Simulation summary

With r²SCAN+rVV10, we obtain for the reaction GaCl3 → GaCl2* + Cl* on a-Al₂O₃ with a surface OH coverage of 7.2 per nm² (simulation cell cross-section 1.11 nm²) (remark: one patch of a glass that a learned potential made; other bonds change too; the slab has a lower form) a Bader partial charge on the reacting Al atom in the transition-state structure of 2.58 e, a Bader partial charge on the reacting O atom in the transition-state structure of -1.58 e, a Bader partial charge on the reacting Ga atom in the transition-state structure of 1.78 e and a Bader partial charge on the reacting Cl atom in the transition-state structure of -0.83 e.